Computed values

Calculations on Li7O6Sb (R3) with DFT (r2SCAN) yield an elastic constant (C11) of 169 GPa, an elastic constant (C12) of 60.2 GPa, an elastic constant (C13) of 61.9 GPa, an elastic constant (C33) of 181 GPa, an elastic constant (C44) of 77.0 GPa and an elastic constant (C14) of 8.8 GPa.
Calculations on Mn2FeGaO6 (P1) with r2SCAN+U yield an elastic constant (C44) of 56.7 GPa, an elastic constant (C55) of 82.3 GPa, an elastic constant (C66) of 63.1 GPa, an elastic constant (C14) of 34.0 GPa, an elastic constant (C15) of 4.2 GPa and an elastic constant (C16) of 4.6 GPa.